Formula	Symmetry	Theory	ΔEf [eV/atom]
MgY4ScRu2	R-3m	DFT (PBE)	-0.09
Sn2GeSi	Pmm2	PET-OMat-S (machine-learned potential)	0.12
monoclinic TiHfCo₂Si₂	P2₁/m	DFT (PBE)	-0.83
cubic TiNbRu₂	Fm-3m	DFT (PBEsol)	-0.45